DFT results

Task: estimate the RPBE//r2SCAN+rVV10 result for the reaction Mg (adatom) + In (top layer) → Mg (top layer) + In (adatom) (an adatom's exchange into the top layer) on clean InN(11-20) (1.40 nm² cell) (remark: not checked against measurements).
Answer: reaction energy -1.28 eV

Q: What does harmonic transition-state theory on r2SCAN+rVV10//rev-vdW-DF2 give for formation of cyclo[C(CH2CH3)(Si)CHCHCHCH]* and Cl* from cyclo[C(CH2CH3)(SiCl)CHCHCHCH]* on the NiSi(111) facet with Ni/Si termination (remark: the same calculation in rev-vdW-DF2 missed its lab check on barriers; the surface itself rearranges; the barrier may be too low, as DFT didn't follow the whole path)?
A: The log10 of the forward rate constant in s⁻¹ (200 °C) is 7.3, the log10 of the forward rate constant in s⁻¹ (300 °C) is 8.2, the log10 of the forward rate constant in s⁻¹ (400 °C) is 8.8 and the log10 of the backward rate constant in s⁻¹ (300 °C, per site at unit coverages) is 2.4.

Task: estimate the PBE0-D3(BJ)/SMD//B3LYP-D4 result for the aqueous oxidation of the Si-Si bond of Si(SiH3)F2-SiH3 (a cluster model of silicon) by Br2 (3 further explicit waters, etchant at 1 mol/L, one-step oxidation) (remark: this method missed its lab check).
Answer: Gibbs energy barrier at 25 °C (largest rise from the reactants or any minimum reached first) 72.7 kJ/mol and log10 of the Eyring rate per bond in s⁻¹ (25 °C, 1 mol/L of etchant) 0.1

Q: What does r2SCAN+rVV10 give for one NO molecule in borophosphosilicate glass with three B and two P to 14 Si (modelled as Si28B6P4O75) (at one cell's bottleneck, in a ring of 5 Si, 1 B, 1 P and 7 O atoms, centred 1.95 Å from the nearest atom of the undisturbed glass, closest contact N to O 2.36 Å) (remark: the glass is a bond-switching model; the search can miss sites where the gas takes an electron or reacts)?
A: The length of the hop over the barrier is 4.7 Å, the largest net move of an atom of the glass in the hop over the barrier is 0.4 Å, the barrier of that single hop from its shallower side (at coarser settings) is 0.31 eV and the barrier of that single hop from its deeper side (at coarser settings) is 0.71 eV.

Task: estimate the r2SCAN with semicore states result for an O atom (bonded to 2 In and 1 Ga at 1.82 to 2.16 Å) in InGaZnO4 in the amorphous state (defect-free, melt-quenched sample 2) (remark: such values missed their lab check; a learned potential made the glass).
Answer: quadrupole coupling C_Q of ¹⁷O 3.73 MHz

Q: What does PBE0-D3(BJ)//ωB97X-D3(BJ) give for the gas-phase dissociative ionization e⁻ + HNsBu2 → CH3CH2CH(CH3)NHC(CH3)CH2CH3 + H⁺ + 2 e⁻ (parent molecule: di-sec-butylamine)?
A: The thermochemical threshold energy at 0 K is 17.25 eV.

Task: estimate the HSE06-D3(BJ)//r2SCAN+rVV10 result for MoCl5 adsorbed on a full inhibitor layer of acetylacetone (enol) (bound by Hacac + OH* → C5H7O2* + H2O; 3.1 per nm²), less one molecule per cell, on amorphous Ta2O5 surface bearing 4.7 OH groups per nm² (lateral cell area: 1.27 nm²) (remark: not checked against measurements; one patch of a glass that a learned potential made; the slab has a lower form).
Answer: molecular adsorption energy (negative if bound) -1.55 eV

Q: What does RPBE//rev-vdW-DF2 give for the step in which adsorbed MoHO2Br and adsorbed H react to give adsorbed MoO2Br and adsorbed H2 on Mo(110) (remark: this method puts whole depositions too far uphill)?
A: The reaction energy (each species adsorbed separately) is 0.71 eV.

Q: What does PBE0-D3(BJ)//ωB97X-D3(BJ) give for the gas-phase dissociative ionization e⁻ + SbH2Et → SbH2⁺ + C2H5 + 2 e⁻ (remark: not checked against measurements)?
A: The thermochemical threshold energy at 0 K is 10.94 eV.

Task: estimate the ωB97M-V//ωB97X-D3(BJ) result for the gas-phase dissociation MoO(OEt)⁺ → MoO + OEt⁺ (rearranged) (remark: not checked against measurements).
Answer: dissociation energy at 0 K 3.21 eV

Task: estimate the DFT-r2SCAN result for an O atom (neighbours Zn at 1.91 Å (which has 4 O), Zn at 1.93 Å (4 O), In at 2.03 Å (4 O); 2.35 Å from the defect) at interstitial H (charge 0; as H on metal; nearest metals Zn at 1.8 Å, Zn at 1.8 Å, In at 3.0 Å, In at 3.1 Å and Zn at 3.2 Å) in a-InZnO (In:Zn = 1:2) (remark: a learned potential made the glass; the structure isn't a minimum in HSE06; this form is never the stable one in HSE06).
Answer: isotropic ¹⁷O hyperfine coupling -50.7 MHz, principal ¹⁷O hyperfine value (smallest in size) -32.2 MHz, principal ¹⁷O hyperfine value (middle in size) -32.5 MHz and principal ¹⁷O hyperfine value (largest in size) -87.3 MHz

Q: What does r2SCAN+rVV10 give for a Mn adatom on Cu(111)?
A: The distance to the nearest Cu atom (at the easiest hop's saddle) is 2.41 Å, the height above the clean surface's outermost atom (at the easiest hop's saddle) is 1.94 Å, the Bader charge (at the easiest hop's saddle) is 0.59 e and the magnitude of its Hirshfeld spin moment (at the easiest hop's saddle) is 4.87 μB.

Q: What does ωB97M-V/SMD//B3LYP-D4 with no outer waters give for the aqueous species Ru(C5H5N)(H2O)5³⁺ (octahedral, doublet, ligand bound by 1 ring N; ligand, in any protonation state: pyridine)?
A: The HOMO energy is -10.305 eV, the LUMO energy (may be a diffuse state) is -1.836 eV, the continuum solvation energy is -1799.9 kJ/mol and the dipole moment (about the center of mass) is 11.38 D.

Q: What does rev-vdW-DF2 give for free-standing InSe monolayer with an O adatom (remark: the same atoms are lower as another defect; not checked against measurements)?
A: The binding energy of the free neutral atom to the sheet (positive if bound) is 3.27 eV.

Task: estimate the LAK on r2SCAN geometries result for B-doped Si3Ge (P-4m2, 2.08% of Si sites substituted, 7.5×10²⁰ cm⁻³) (ordered alloy, periodic array of neutral dopants, site beside 4 Si, at the undoped r2SCAN lattice, site symmetry -42m, no spin-orbit coupling) (remark: not checked against measurements).
Answer: calculated band gap of the undoped host 0.929 eV

Task: estimate the rev-vdW-DF2 result for free-standing 1T-HfSe2 monolayer with Cr at the Hf site.
Answer: most stable charge with Fermi level in mid gap -1 e

Task: estimate the scalar-relativistic LDA result for a single gas-phase pair of neutral Ni and Cu atoms (lowest state found, E(AB) − E(A) − E(B)) (remark: not checked against measurements).
Answer: interaction energy (2 Å apart) -2.768 eV

Task: estimate the B2GP-PLYP-D3(BJ)//ωB97X-D3(BJ) result for the gas-phase ion-pair formation e⁻ + PhNHMe → C6H6N⁺ (SMILES [NH]c1ccccc1) + CH3⁻ + e⁻ (parent molecule: N-methylaniline) (remark: not checked against measurements).
Answer: thermochemical threshold energy at 0 K 11.02 eV

Q: What does B2GP-PLYP-D3(BJ)//ωB97X-D3(BJ) give for the gas-phase dissociative electron attachment e⁻ + ZrCl4(NHMe2) → ZrCl3(NHMe2) + Cl⁻ (remark: not checked against measurements)?
A: The thermochemical threshold energy at 0 K is 1.28 eV.

Task: estimate the r2SCAN with half a core hole result for an O atom (neighbours Ga at 1.78 Å (which has 4 O), Ga at 1.91 Å (5 O), In at 2.15 Å (6 O)) in non-crystalline In–Ga–Zn oxide with [In]:[Ga]:[Zn] = 2:1:2 (quenched structure 4, no defects, broadening of 1 eV, energy axis shifted so the ZnO peak matches experiment) (remark: such values missed their lab check; a learned potential made the glass).
Answer: onset of the O K-edge absorption (where the cross-section reaches 0.25 Mb) 532.61 eV, centroid of the O K-edge absorption (over 528 to 548 eV) 539.42 eV, peak energy of the O K-edge absorption (1st of 3 peaks) 534.3 eV, peak energy of the O K-edge absorption (2nd of 3 peaks) 537.8 eV and peak energy of the O K-edge absorption (3rd of 3 peaks) 541.8 eV

Task: estimate the r2SCAN+rVV10 result for the reaction [C6H14Si]H* + RuO4 → [C6H14Si]ORuO2(OH)* at a full inhibitor layer of butyl(dimethylamino)dimethylsilane (bound by SiMe2(nBu)(NMe2) + H* → SiC6H15* + C2H7N; 2.1 per nm²), less one molecule per cell, on amorphous SiO2 surface bearing 4.1 OH groups per nm² (lateral cell area: 1.45 nm²) (remark: one patch of a glass that a learned potential made; the slab has a lower form).
Answer: reacting H-O distance at the transition state 1.18 Å, reacting C-O distance at the transition state 2.50 Å and reacting C-H distance at the transition state 1.38 Å

Q: What does CCSD(T)//PBE0-D3(BJ) give for the gas-phase reaction [ZnCl(OiPr)]2 → 2 ZnCl(OiPr) (remark: not checked against measurements)?
A: The dissociation enthalpy at 298 K is 208.5 kJ/mol.

Q: What does RPBE on rescaled rev-vdW-DF2 geometries give for the Ti_Ni defect 0.7 Å beneath the Si-terminated (111) surface of NiSi2 (remark: the same calculation in rev-vdW-DF2 missed its lab check on pure metals; reference state: a whole plane shifted sideways, so it may depend on the slab's size)?
A: The segregation energy (from the like site 3.8 Å deep, negative if this site is favored) is -0.70 eV.

Q: What does r2SCAN-D4//ωB97X-D3(BJ) give for ion-pair production in the gas phase (e + LaHCl2 → LaCl2⁺ + H⁻ + e) (remark: not checked against measurements)?
A: The thermochemical threshold energy at 0 K is 8.05 eV.

Q: What does DFT-HSE06 give for Ir on Si's site in beta-Si3N4 (P63/m) (net spin 1 μB at charge -2 and 0 μB at charge -3, in a metastable form at charge -2) (remark: the spin is unsure; such energies were too low in their lab check)?
A: The vertical emission energy if radiative (electron capture at charge -2) is 0.51 eV, the vertical photoionization energy (electron release from charge -3) is 3.02 eV, the vertical emission energy if radiative (hole capture at charge -3) is 2.75 eV and the vertical photoionization energy (hole release from charge -2) is 5.26 eV.

Q: What does harmonic transition-state theory on RPBE//rev-vdW-DF2 give for SiF3* → SiF2* + F* on the Si-terminated CoSi2(111) surface?
A: The log10 of the forward rate constant in s⁻¹ (200 °C) is 5.2, the log10 of the forward rate constant in s⁻¹ (300 °C) is 6.5, the log10 of the forward rate constant in s⁻¹ (400 °C) is 7.4 and the log10 of the backward rate constant in s⁻¹ (300 °C, per site at unit coverages) is 10.8.

Task: estimate the PBE0-D3(BJ)//ωB97X-D3(BJ) result for the Ni(CO)3 + PF3 dissociation channel of the isolated Ni(CO)3(PF3) molecule (remark: not checked against measurements).
Answer: bond dissociation energy at 0 K 1.15 eV

Q: What does transition-state theory on rev-vdW-DF2//r2SCAN+rVV10 give for the reaction [C6H5N]H* + Hf(NEtMe)4 → [C6H5N]Hf(NEtMe)3* + HNEtMe (Hf(NEtMe)4 = tetrakis(ethylmethylamido)hafnium) at a full inhibitor layer of aniline (bound by aniline + OH* → C6H6N* + H2O; 4.2 per nm²), less one molecule per cell, on amorphous HfO2 surface bearing 6.7 OH groups per nm² (1.19 nm² periodic slab, gas held at 10 Pa) (remark: not checked against measurements; one patch of a glass that a learned potential made; with estimated vibrations)?
A: The Arrhenius activation energy of desorption of the gaseous product (250 °C) is 0.03 eV, the log10 of the rate constant of desorption of the gaseous product in s⁻¹ (250 °C) is 12.7 and the log10 of the reaction probability per collision (250 °C) is -11.5.

Task: estimate the DFT-PBEsol result for polar orthorhombic (Pca21) Hf0.5Zr0.5O2 with Sn on 18.8% of the cation sites (stress-free, one quasi-random Hf13Zr13Sn6O64 cell) (remark: not checked against measurements).
Answer: mean optical permittivity 5.29

Q: What does rev-vdW-DF2 give for Al(N(CH3)2)(C2H5)2 adspecies on the Al-terminated (110) surface of Al3Ta (remark: this method missed its lab check on binding energies; some starts fell apart, so it may be short-lived)?
A: The harmonic free energy of adsorption at 10 Pa (200 °C) is -0.53 eV, the harmonic free energy of adsorption at 10 Pa (300 °C) is -0.21 eV and the harmonic free energy of adsorption at 10 Pa (400 °C) is 0.11 eV.

Q: What does r2SCAN-D4/SMD//B3LYP-D4 give for the aqueous cleavage of the Si-N bond of Si(OH)3-NHSiH3 (a cluster model of silicon nitride) by acetic acid (with 3 extra explicit water molecules and 1 M etchant, via an associative route) (remark: this method missed its lab check; the change with temperature is unreliable; ωB97M-V's Si-N barriers are far below those from measured etch rates)?
A: The log10 of the Eyring rate per bond in s⁻¹ (80 °C, 1 mol/L of etchant) is 5.0.

Q: What does r2SCAN + dilute-defect thermodynamics give for an aluminum antisite on the ruthenium site (AlRu) in ruthenium monoaluminide (RuAl) (Pm-3m) (remark: not checked against measurements; uses lower magnetic states in which it wasn't relaxed)?
A: The effective (Arrhenius) formation energy at 300 °C (stoichiometric crystal) is 0.96 eV, the effective (Arrhenius) formation energy at 300 °C (0.2 at.% excess Al) is 0.00 eV and the effective (Arrhenius) formation energy at 300 °C (0.2 at.% excess Ru) is 1.92 eV.